According to r2SCAN with HSE06 band edges, ScAu on top of AlGaN$_{2}$ (0001) (remark: this method failed its lab check) has an electron barrier of 1.29 eV and a hole barrier of 2.90 eV.